1. a-InGaZnO (In:Ga:Zn = 1:3:2), Ga atom (neighbours O at 1.84, 1.85, 1.86 and 1.92 Å; nearest metal Zn at 2.82 Å; 4.86 Å from the defect) at an O vacancy holding one H (charge 0; as H on metal; the missing O was bonded to 1 Ga and 3 Zn; nearest metals Zn at 1.4 Å, Ga at 1.8 Å, Ga at 3.2 Å, Zn at 3.4 Å and Ga at 3.6 Å): HSE06 on r²SCAN geometries (remark: not checked against measurements; a learned potential made the glass; this method's Ga and In couplings were 30 to 70% too small in two measured radicals; the isotropic part lacks core polarization; this form is never the stable one in HSE06) ⁶⁹Ga isotropic HFC constant 68.4 MHz, smallest-magnitude ⁶⁹Ga A-tensor principal value 65.6 MHz, principal value of A(⁶⁹Ga) with the second-largest magnitude 65.7 MHz, largest-magnitude ⁶⁹Ga A-tensor principal component 73.7 MHz
2. amorphous Ga-Zn oxide (Ga:Zn = 2:1), Ga atom (neighbours O at 1.86, 1.87, 1.91 and 2.11 Å; nearest metal Ga at 2.65 Å; 4.86 Å from the defect) at an O vacancy holding one H (charge 0; as H on metal; the missing O was bonded to 2 Ga and 2 Zn; nearest metals Zn at 1.7 Å, Ga at 2.1 Å, Zn at 2.4 Å, Ga at 2.5 Å and Ga at 3.5 Å): HSE06 on r²SCAN geometries (remark: not checked against measurements; a learned potential made the glass; this method's Ga and In couplings were 30 to 70% too small in two measured radicals; the isotropic part lacks core polarization; this form is never the stable one in HSE06) ⁶⁹Ga isotropic HFC constant 864 MHz, smallest-magnitude ⁶⁹Ga A-tensor principal value 832 MHz, principal value of A(⁶⁹Ga) with the second-largest magnitude 841 MHz, largest-magnitude ⁶⁹Ga A-tensor principal component 919 MHz
3. amorphous Ga-Zn oxide (Ga:Zn = 1:5), Ga atom (neighbours O at 1.85, 1.86 and 1.92 Å; nearest metal Ga at 3.12 Å; 1.73 Å from the defect) with the most spin in its sphere at an O vacancy (charge +1; the missing O was bonded to 1 Ga and 2 Zn; nearest metals Ga at 1.7 Å, Zn at 1.9 Å, Zn at 2.3 Å, Zn at 3.3 Å and Zn at 3.6 Å): DFT-r2SCAN (remark: not checked against measurements; a learned potential made the glass; the structure isn't a minimum in HSE06; this method's Ga and In couplings were 30 to 70% too small in two measured radicals; the isotropic part lacks core polarization; this form is never the stable one in HSE06) ⁶⁹Ga isotropic HFC constant 1730 MHz, smallest-magnitude ⁶⁹Ga A-tensor principal value 1662 MHz, principal value of A(⁶⁹Ga) with the second-largest magnitude 1663 MHz, largest-magnitude ⁶⁹Ga A-tensor principal component 1866 MHz
4. a-InGaZnO<sub>4</sub> (cooling rate 3 K/ps), Ga atom (neighbours O at 1.79, 1.84, 1.89 and 1.95 Å; H at 2.09 Å; nearest metal Ga at 2.90 Å; 2.09 Å from the defect) at interstitial H (charge 0; as H on metal; nearest metals Zn at 1.8 Å, Ga at 2.1 Å, Ga at 2.4 Å, Ga at 2.6 Å and Ga at 3.3 Å): LAK on r²SCAN geometries (remark: a learned potential made the glass; the structure isn't a minimum in HSE06; the isotropic part lacks core polarization; this form is never the stable one in HSE06) ⁶⁹Ga isotropic HFC constant -97.0 MHz, smallest-magnitude ⁶⁹Ga A-tensor principal value -92.0 MHz, principal value of A(⁶⁹Ga) with the second-largest magnitude -99.0 MHz, largest-magnitude ⁶⁹Ga A-tensor principal component -100 MHz
5. amorphous Ga-Zn-O with Ga:Zn = 1:2, Ga atom (neighbours O at 1.87, 1.96, 2.00 and 2.21 Å; nearest metal Zn at 2.86 Å; 1.7 Å from the defect) with the most spin in its sphere at an O vacancy (charge +1; the missing O was bonded to 1 Ga and 2 Zn; nearest metals Ga at 1.7 Å, Zn at 1.9 Å, Zn at 2.3 Å, Ga at 3.0 Å and Ga at 3.5 Å): LAK on r²SCAN geometries (remark: not checked against measurements; a learned potential made the glass; the isotropic part lacks core polarization; this form is never the stable one in HSE06) ⁶⁹Ga isotropic HFC constant 2061 MHz, smallest-magnitude ⁶⁹Ga A-tensor principal value 2003 MHz, principal value of A(⁶⁹Ga) with the second-largest magnitude 2008 MHz, largest-magnitude ⁶⁹Ga A-tensor principal component 2174 MHz
6. amorphous Ga<sub>2</sub>O<sub>3</sub> (a-Ga<sub>2</sub>O<sub>3</sub>), Ga atom (neighbours O at 1.85, 1.86, 1.89, 1.95 and 2.31 Å; nearest metal Ga at 2.96 Å; 2.68 Å from the defect) at interstitial H (charge 0; as unbonded H; nearest metals Ga at 2.4 Å, Ga at 2.4 Å, Ga at 2.5 Å, Ga at 2.7 Å and Ga at 3.0 Å): LAK on r²SCAN geometries (remark: a learned potential made the glass; the isotropic part lacks core polarization; this form is never the stable one in HSE06) ⁶⁹Ga isotropic HFC constant -28.4 MHz, smallest-magnitude ⁶⁹Ga A-tensor principal value -27.5 MHz, principal value of A(⁶⁹Ga) with the second-largest magnitude -28.2 MHz, largest-magnitude ⁶⁹Ga A-tensor principal component -29.6 MHz
7. a-InGaZnO (In:Ga:Zn = 1:1:4), Ga atom (neighbours O at 1.84, 1.84 and 1.89 Å; nearest metal Zn at 2.91 Å; 1.83 Å from the defect) with the most spin in its sphere at an O vacancy (charge +1; the missing O was bonded to 2 Ga and 2 Zn; nearest metals Ga at 1.8 Å, Ga at 1.9 Å, Zn at 2.5 Å, Zn at 2.7 Å and Zn at 3.3 Å): HSE06 on r²SCAN geometries (remark: not checked against measurements; a learned potential made the glass; it may ionize in a larger cell; this method's Ga and In couplings were 30 to 70% too small in two measured radicals; the isotropic part lacks core polarization; this form is never the stable one in HSE06) ⁶⁹Ga isotropic HFC constant 2084 MHz, smallest-magnitude ⁶⁹Ga A-tensor principal value 2022 MHz, principal value of A(⁶⁹Ga) with the second-largest magnitude 2025 MHz, largest-magnitude ⁶⁹Ga A-tensor principal component 2204 MHz
8. amorphous Ga-Zn-O with Ga:Zn = 1:1, Ga atom (neighbours O at 1.84, 1.85, 1.87 and 1.89 Å; nearest metal Ga at 3.02 Å; 4.6 Å from the defect) at an O vacancy (charge +1; the missing O was bonded to 1 Ga and 2 Zn; nearest metals Ga at 1.6 Å, Zn at 1.9 Å, Zn at 1.9 Å, Zn at 3.4 Å and Zn at 3.5 Å): HSE06 on r²SCAN geometries (remark: not checked against measurements; a learned potential made the glass; this method's Ga and In couplings were 30 to 70% too small in two measured radicals; the isotropic part lacks core polarization; this form is never the stable one in HSE06) ⁶⁹Ga isotropic HFC constant 70.0 MHz, smallest-magnitude ⁶⁹Ga A-tensor principal value 67.6 MHz, principal value of A(⁶⁹Ga) with the second-largest magnitude 67.9 MHz, largest-magnitude ⁶⁹Ga A-tensor principal component 74.6 MHz
9. amorphous Ga-Zn oxide (Ga:Zn = 5:1), metal with the most spin at an O vacancy (charge +1): HSE06 on r²SCAN geometries (remark: not checked against measurements; a learned potential made the glass; this method's Ga and In couplings were 30 to 70% too small in two measured radicals; the isotropic part lacks core polarization; such forms are almost never the stable ones; some sites may ionize in a larger cell; some sites aren't minima in HSE06) isotropic ⁶⁹Ga hyperfine coupling (mean over 29 sites where that is Ga) 2396 MHz, isotropic ⁶⁹Ga hyperfine coupling (lowest of 29 sites where that is Ga) 684 MHz, isotropic ⁶⁹Ga hyperfine coupling (highest of 29 sites where that is Ga) 4409 MHz, scatter (1σ) of the isotropic ⁶⁹Ga hyperfine coupling (over 29 sites where that is Ga) 1015 MHz, isotropic ⁶⁹Ga hyperfine coupling (mean over the 22 sites where it's bonded to 3 O) 2515 MHz, isotropic ⁶⁹Ga hyperfine coupling (mean over the 7 sites where it's bonded to 4 O) 2023 MHz
10. amorphous In-Ga-O with In:Ga = 1:1, Ga atom (neighbours O at 1.81, 1.83 and 1.90 Å; nearest metal Ga at 2.88 Å; 1.77 Å from the defect) with the most spin in its sphere at an O vacancy (charge +1; the missing O was bonded to 1 In and 2 Ga; nearest metals Ga at 1.8 Å, Ga at 1.9 Å, In at 2.3 Å, In at 3.5 Å and Ga at 3.6 Å): LAK on r²SCAN geometries (remark: not checked against measurements; a learned potential made the glass; the isotropic part lacks core polarization; this form is never the stable one in HSE06) ⁶⁹Ga isotropic HFC constant 1078 MHz, smallest-magnitude ⁶⁹Ga A-tensor principal value 1017 MHz, principal value of A(⁶⁹Ga) with the second-largest magnitude 1022 MHz, largest-magnitude ⁶⁹Ga A-tensor principal component 1194 MHz
11. a-InGaZnO (In:Ga:Zn = 1:3:6), Ga atom (neighbours O at 1.80, 1.83, 1.84 and 1.90 Å; nearest metal Zn at 2.77 Å; 3.07 Å from the defect) at an O vacancy (charge +1; the missing O was bonded to 1 Ga and 3 Zn; nearest metals Zn at 2.1 Å, Zn at 2.2 Å, Zn at 2.5 Å, Ga at 2.5 Å and Ga at 3.1 Å): HSE06 on r²SCAN geometries (remark: not checked against measurements; a learned potential made the glass; this method's Ga and In couplings were 30 to 70% too small in two measured radicals; the isotropic part lacks core polarization; this form is never the stable one in HSE06) ⁶⁹Ga isotropic HFC constant 34.6 MHz, smallest-magnitude ⁶⁹Ga A-tensor principal value 29.3 MHz, principal value of A(⁶⁹Ga) with the second-largest magnitude 30.4 MHz, largest-magnitude ⁶⁹Ga A-tensor principal component 43.9 MHz
12. a-InGaZnO (In:Ga:Zn = 1:4:1), Ga atom (neighbours O at 1.87, 1.88, 1.91 and 1.93 Å; nearest metal In at 2.76 Å; 2.37 Å from the defect) at an O vacancy (charge +1; the missing O was bonded to 1 In, 2 Ga and 1 Zn; nearest metals In at 2.1 Å, Ga at 2.4 Å, Zn at 2.6 Å, Ga at 2.8 Å and Zn at 3.2 Å): DFT-r2SCAN (remark: not checked against measurements; a learned potential made the glass; this method's Ga and In couplings were 30 to 70% too small in two measured radicals; the isotropic part lacks core polarization; this form is never the stable one in HSE06) ⁶⁹Ga isotropic HFC constant 338 MHz, smallest-magnitude ⁶⁹Ga A-tensor principal value 313 MHz, principal value of A(⁶⁹Ga) with the second-largest magnitude 319 MHz, largest-magnitude ⁶⁹Ga A-tensor principal component 382 MHz
13. amorphous In-Ga-O with In:Ga = 1:5, Ga atom (neighbours O at 1.84, 1.87, 1.90 and 1.98 Å; nearest metal In at 2.96 Å; 4.84 Å from the defect) at an O vacancy holding one H (charge 0; as H on metal; the missing O was bonded to 3 Ga; nearest metals Ga at 1.6 Å, Ga at 1.9 Å, Ga at 2.3 Å, Ga at 3.4 Å and Ga at 3.6 Å): HSE06 on r²SCAN geometries (remark: not checked against measurements; a learned potential made the glass; this method's Ga and In couplings were 30 to 70% too small in two measured radicals; the isotropic part lacks core polarization; this form is never the stable one in HSE06) ⁶⁹Ga isotropic HFC constant 85.0 MHz, smallest-magnitude ⁶⁹Ga A-tensor principal value 78.0 MHz, principal value of A(⁶⁹Ga) with the second-largest magnitude 78.0 MHz, largest-magnitude ⁶⁹Ga A-tensor principal component 100 MHz
14. amorphous In-Ga-O with In:Ga = 1:2, Ga atom (neighbours O at 1.78, 1.84 and 1.85 Å; nearest metal In at 2.88 Å; 4.68 Å from the defect) with the most spin in its sphere at an O vacancy holding one H (charge 0; as H on metal; the missing O was bonded to 1 In and 2 Ga; nearest metals Ga at 1.6 Å, Ga at 1.7 Å, In at 2.9 Å, Ga at 3.1 Å and Ga at 3.2 Å): HSE06 on r²SCAN geometries (remark: not checked against measurements; a learned potential made the glass; this method's Ga and In couplings were 30 to 70% too small in two measured radicals; the isotropic part lacks core polarization; this form is never the stable one in HSE06) ⁶⁹Ga isotropic HFC constant 1565 MHz, smallest-magnitude ⁶⁹Ga A-tensor principal value 1486 MHz, principal value of A(⁶⁹Ga) with the second-largest magnitude 1487 MHz, largest-magnitude ⁶⁹Ga A-tensor principal component 1722 MHz
15. a-InGaZnO (In:Ga:Zn = 1:1:2), Ga atom (neighbours O at 1.78, 1.80 and 1.81 Å; nearest metal In at 2.99 Å; 1.8 Å from the defect) at an O vacancy (charge +1; the missing O was bonded to 1 In and 2 Ga; nearest metals Ga at 1.8 Å, Ga at 1.8 Å, In at 2.3 Å, Zn at 3.1 Å and Ga at 3.4 Å): LAK on r²SCAN geometries (remark: not checked against measurements; a learned potential made the glass; the isotropic part lacks core polarization; this form is never the stable one in HSE06) ⁶⁹Ga isotropic HFC constant 405 MHz, smallest-magnitude ⁶⁹Ga A-tensor principal value 360 MHz, principal value of A(⁶⁹Ga) with the second-largest magnitude 362 MHz, largest-magnitude ⁶⁹Ga A-tensor principal component 494 MHz
16. amorphous In-Ga-Zn oxide (In:Ga:Zn = 2:3:1), Ga atom (neighbours O at 1.84, 1.86, 1.94 and 1.96 Å; nearest metal In at 2.99 Å; 2.01 Å from the defect) at an O vacancy (charge +1; the missing O was bonded to 1 In and 2 Ga; nearest metals Ga at 1.8 Å, Ga at 2.0 Å, In at 2.3 Å, Ga at 3.4 Å and Zn at 3.6 Å): DFT-r2SCAN (remark: not checked against measurements; a learned potential made the glass; this method's Ga and In couplings were 30 to 70% too small in two measured radicals; the isotropic part lacks core polarization; this form is never the stable one in HSE06) ⁶⁹Ga isotropic HFC constant 200 MHz, smallest-magnitude ⁶⁹Ga A-tensor principal value 184 MHz, principal value of A(⁶⁹Ga) with the second-largest magnitude 188 MHz, largest-magnitude ⁶⁹Ga A-tensor principal component 227 MHz